DFT results

When the reaction O-H* + Ru(tmm)(CO)3 → O-Ru(CO)3(tmm·H)* (Ru(tmm)(CO)3 = tricarbonyl(trimethylenemethane)ruthenium) at a full inhibitor layer of bis(dimethylamino)dimethylsilane (bound by SiMe2(NMe2)2 + H* → SiC4H12N* + C2H7N; 3.1 per nm²), less one molecule per cell, on amorphous Ta2O5 film surface with an areal OH density of 4.7/nm² (A = 1.27 nm², P = 10 Pa) is calculated with transition-state theory on r2SCAN+rVV10 (remark: not checked against measurements; from a constrained structure, not a true saddle; one patch of a glass that a learned potential made; the product can fall back, so it assumes a further step that takes 1 s; the slab has a lower form; with estimated vibrations), the log10 of the net turnover frequency in s⁻¹ at 150 °C, neglecting competing reactions is -10.6, the log10 of the net turnover frequency in s⁻¹ at 250 °C, neglecting competing reactions is -11.3 and the log10 of the net turnover frequency in s⁻¹ at 350 °C, neglecting competing reactions is -11.8. When the reaction RuO4 → RuO4* (in which the surface's Si-N bond parts) at a full inhibitor layer of butylamine (bound by BuNH2 → C4H11N*; 1.7 per nm²) on amorphous Si3N4 film surface with NH2 and NH site densities of 4.3 and 4.3 nm⁻², respectively (A = 1.16 nm², P = 10 Pa) is calculated with transition-state theory on r2SCAN+rVV10 (remark: not checked against measurements; from a constrained structure, not a true saddle; its edge-sharing tetrahedra may be unusually reactive; one patch of a glass that a learned potential made; the adsorbed precursor is ionized, so this holds only at about one per cell; the final products' energy is unknown; the slab has a lower form; with estimated vibrations), the log10 of the net turnover frequency in s⁻¹ at 150 °C, neglecting competing reactions is -39.4, the log10 of the net turnover frequency in s⁻¹ at 250 °C, neglecting competing reactions is -29.8 and the log10 of the net turnover frequency in s⁻¹ at 350 °C, neglecting competing reactions is -24.6. When the reaction [S]* + Hf(NEtMe)4 → NEtMe* + [S]Hf(NEtMe)3* (Hf(NEtMe)4 = tetrakis(ethylmethylamido)hafnium) at a full inhibitor layer of butanethiol (bound by BuSH → C4H9* + S* + ½ H2; 2.7 per nm²) on clean (110) facet of W (A = 1.48 nm², P = 10 Pa) is calculated with transition-state theory on optB88-vdW//r2SCAN+rVV10 (remark: not checked against measurements; an unconfirmed saddle; its electronic state is in doubt; the product can fall back, so it assumes a further step that takes 1 s; with estimated vibrations), the log10 of the net turnover frequency in s⁻¹ at 150 °C, neglecting competing reactions is -9.2, the log10 of the net turnover frequency in s⁻¹ at 250 °C, neglecting competing reactions is -11.4 and the log10 of the net turnover frequency in s⁻¹ at 350 °C, neglecting competing reactions is -12.8. We ran transition-state theory on r2SCAN+rVV10 on the reaction [C6H15O3Si]* + MoO2Cl2 → Cl* + [C6H15O3Si]MoO2Cl* at a full inhibitor layer of trimethoxy(propyl)silane (bound by Si(nPr)(OMe)3 → SiC6H15O3* + ½ H2; 1.9 per nm²) on clean (0001) facet of Ru (A = 1.57 nm², P = 10 Pa) (remark: not checked against measurements; from a constrained structure, not a true saddle; other bonds change too; the adsorbed precursor is ionized, so this holds only at about one per cell; the product can fall back, so it assumes a further step that takes 1 s; the top may be a constrained point on the way into the layer; with estimated vibrations) and found that its log10 of the net turnover frequency in s⁻¹ at 250 °C, neglecting competing reactions is -0.5, its log10 of the net turnover frequency in s⁻¹ at 400 °C, neglecting competing reactions is -3.4 and its log10 of the net turnover frequency in s⁻¹ at 550 °C, neglecting competing reactions is -5.2.